DFT results

formula; symmetry; system; method; remark; result
3C-SiC; -; native C interstitial, 3C polytype, charge +1, spin 1/2, about D2 symmetry, nucleus: Si with 4 C at 1.83 to 1.87 Å, 1.83 Å from the atom with the most spin, mean of 4 alike; r2SCAN on HSE06 geometries; -; local spin population from Voronoi analysis 0.026 electrons
(010)-oriented 180° domain boundary in polar orthorhombic Hf0.375Zr0.625O2, space group Pca2_1; -; wall without reversal of the tetragonal pattern, polar layer facing polar layer, one random supercell of 216 sites; r2SCAN+rVV10; not checked against measurements; "σDW 365 mJ/m²; mean barrier for the wall to move one step, held flat (with oxygen staying in its cation tetrahedron) 32 mJ/m²"
SiMe3(OMe) adsorbed on hydroxylated monoclinic HfO2(-111), with 2.3 terminal OH and 2.3 bridging OH per nm²; -; coverage 0.76 per nm², intact; ωB97M-V//r2SCAN+rVV10; "not checked against measurements; at best metastable, as a reacted form is lower in r2SCAN+rVV10"; Ead (negative values indicate attraction to the surface) -1.46 eV
amorphous InGaZnO4 of low density (4.75 g/cm³); -; "O atom (bonded to 1 In and 2 Ga; 2.95 Å from the defect) at interstitial H (charge -1; as H on metal; nearest metals Ga at 1.6 Å, Zn at 2.1 Å, Ga at 3.2 Å, Zn at 3.4 Å and In at 3.7 Å)"; LAK on r2SCAN geometries; "such values missed their lab check; a learned potential made the glass; usually not the lowest form at this charge"; ¹⁷O QCC (C_Q) 4.52 MHz
In2O3 (Ia-3) with Al on 3.12% of the In sites (9.5×10²⁰ cm⁻³); -; periodic array of neutral dopants, site beside 6 O, at the undoped r2SCAN lattice, site symmetry -3, no spin-orbit coupling; DFT (r2SCAN); "not checked against measurements; another form is close in energy, and other methods may prefer it"; rms electron–impurity matrix element times supercell volume at momentum transfer 0.62 Å⁻¹, 1.21 eV from the band edge 22 eV Å³
SiCl3CH3 adsorbed on Si-terminated NbSi2(10-12); -; -; rev-vdW-DF2; this method missed its lab check; "adsorption energy, with more negative values meaning stronger binding -0.43 eV; formation energy with CH4(g), SiH4(g), HCl(g) and H2(g) as reference species -2.81 eV"
an N dangling bond (backed by two Si and one Ga) near the interface of Si3N4 on the polar faces of Al0.25Ga0.75N; -; 1.1 Å into the amorphous Si3N4 from interface 1, the metal face, (0001), of Al0.25Ga0.75N against Si3N4; HISS; "one site in one model; shallow levels aren't counted"; "stable charge state at the VBM of Al0.25Ga0.75N 1 e; stable defect charge state at EF = EC of Al0.25Ga0.75N -1 e"
TiCl4 on an otherwise clean Mo(110) surface; -; 0.89 intact molecules per nm²; rev-vdW-DF2; "the same calculation in r2SCAN+rVV10 missed its lab check; partly dissociated, with a bond stretched by over 18%; at best metastable, as a reacted form is lower in r2SCAN+rVV10"; Ead (negative values indicate attraction to the surface) -3.58 eV
one Mo atom on free-standing monolayer 1H-NbS2 with two S vacancies, one in each face and as close as they can be; -; at the transition state for passing through; rev-vdW-DF2; -; energy penalty for distorting the sheet 2.87 eV
gaseous GaMe2(OtBu); -; name: (tert-butoxo)dimethylgallium; ωB97M-V//ωB97X-D3(BJ); the ion is at best metastable; "excess-electron MO fraction outside the free atoms' occupied AO shells (optimized anion) 12 %; r_rms of the extra electron's orbital in the relaxed anion 2.3 angstrom"
bare RuAl(110); -; "C atom (bonded to H and 2 C; one of 2 alike) of intact adsorbed Pt(MeCp)Me3, coverage 1.00 per nm²"; RPBE ΔSCF on r2SCAN+rVV10 geometries; "not checked against measurements; partly dissociated, with a bond stretched by over 18%; at best metastable, as a reacted form is lower"; core-level C 1s binding-energy shift (relative to C bonded to H, 2 C and Pt in gaseous Pt(MeCp)Me3, 1.42, 1.43 and 2.33 Å from its heavy neighbours, after adding the adsorbate-free surface's work function) -1.82 eV
Si-terminated tetragonal MoSi2(112) with adsorbed cyclo[CH(SiCl3)CHCHCHCH]; -; -; optB88-vdW//rev-vdW-DF2; the same calculation in rev-vdW-DF2 missed its lab check; "adsorption energy, with more negative values meaning stronger binding -1.98 eV; formation energy with HCl(g), SiH4(g), CH4(g) and H2(g) as reference species 1.33 eV"
gas-phase dissociative attachment (e + HC3N → CH + NCC⁻); -; parent molecule: cyanoacetylene; PBE0-D3(BJ)//ωB97X-D3(BJ); not checked against measurements; thermochemical threshold Eth(0 K) 6.35 eV
otherwise H-covered Si(110); -; "reaction Ge2H6(g) → GeH3* + GeH3* (dissociative adsorption; GeH3 goes to the Si atom and GeH3 to the Ge atom) at two bonded surface atoms (bare Si and bare Ge), 1.25 nm² cell"; rev-vdW-DF2//r2SCAN+rVV10; "not checked against measurements; other bonds change too; the product isn't quite the equation's"; reaction energy relative to the separated reactants -0.76 eV
gaseous Ge(vinyl)⁻; -; triplet, anion of: vinylgermanium; ωB97X-D3(BJ); -; "q_Hirshfeld(Ge) -0.56 e; net Hirshfeld charge of the vinyl fragment -0.44 e; unpaired spin population on germanium from Hirshfeld analysis 1.68; net spin population on the vinyl moiety from Hirshfeld partitioning 0.32"
dissociation of an isolated PtOF2 molecule into PtOF and F⁻ upon capture of a free electron; -; -; CCSD(T)//ωB97X-D3(BJ); "not checked against measurements; a ground state's spin is unsure"; thermochemical threshold Eth(0 K) -0.68 eV
gaseous AlH(NEtMe2); -; name: (ethyldimethylamine)hydridoaluminium; r2SCAN-D4//ωB97X-D3(BJ); "not checked against measurements; more diffuse functions might bind the anion more; the ion is at best metastable; a dipole-bound anion wouldn't show in this basis"; adiabatic electron affinity (anion is a weakly bound complex of fragments) -0.16 eV
amorphous SiO2 with 4.1 OH/nm²; -; "tricarbonyl(1,3-cyclohexadiene)ruthenium adsorbed on a full inhibitor layer of bis(dimethylamino)dimethylsilane (bound by SiMe2(NMe2)2 + H* → SiC4H12N* + C2H7N; 2.1 per nm²), surface cell area 1.45 nm²"; optB88-vdW//r2SCAN+rVV10; "not checked against measurements; one patch of a glass that a learned potential made; the slab has a lower form"; molecular adsorption energy, E(surface + molecule) − E(surface) − E(molecule) -0.99 eV
α-Al2O3; R-3c; C in an interstitial position, charge +3, spin 1/2, about C1 symmetry, nucleus: O with 1 C at 1.37 Å and 3 Al at 1.95 to 2.24 Å, 1.37 Å from the atom with the most spin; r2SCAN on HSE06 geometries; a lower, rearranged state exists; "¹⁷O quadrupolar coupling constant CQ -7.90 MHz; local spin population from Voronoi analysis 0.070 electrons"
gas-phase reaction HfCpCl3 + HOSiH2OSiH2OH → Hf(OSiH2OSiH2OH)Cl3 + CpH; -; "second reactant: a molecular model of a pair of neighbouring silanols; surface modeled: silica"; ωB97X-D3(BJ); the new group bends back onto the metal, which a surface may not allow; "Hf–O internuclear separation for the new bond in the first-listed product 1.93 angstrom; Hf-O Mayer BO (bond formed, product 1) 1.04; Hf Hirshfeld charge (first product) 0.69 e"
amorphous Si3N4 with 4.3 NH2 and 4.3 NH per nm²; -; "C atom (bonded to 2 H, C and Al; one of 3 alike) of intact adsorbed AlEt3, coverage 0.86 per nm²"; HSE06 ΔSCF on r2SCAN+rVV10 geometries; "its lab check passed, but had no case like this; one small patch, and a learned potential made the glass; the surface is metastable, as it has a lower form"; C 1s binding energy (referenced to the vacuum level of the adsorbate-free surface, calibrated to one measured line) 286.91 eV
amorphous In-Ga-Zn oxide (In:Ga:Zn = 3:1:2); -; "O atom (bonded to 3 In; 3.10 Å from the defect) at an O vacancy (charge +2; the missing O was bonded to 2 In, 1 Ga and 1 Zn; nearest metals In at 2.1 Å, In at 2.3 Å, Ga at 2.4 Å, Zn at 2.9 Å and Ga at 3.3 Å)"; HSE06 on r2SCAN geometries; "such values missed their lab check; a learned potential made the glass; includes a lasting rearrangement of the glass; the sign means little, as η is near 1"; ¹⁷O QCC (C_Q) 4.41 MHz
gas-phase electron-impact dissociative ionization Ge(SH)4 + e⁻ → SH⁺ + Ge(SH)3 + 2e⁻; -; -; r2SCAN-D4//ωB97X-D3(BJ); not checked against measurements; thermochemical threshold Eth(0 K) 13.29 eV
TeOBr⁻(g) → TeBr(g) + O⁻(g); -; -; ωB97M-V//ωB97X-D3(BJ); "not checked against measurements; a ground state's spin is unsure"; 0 K dissociation energy 4.20 eV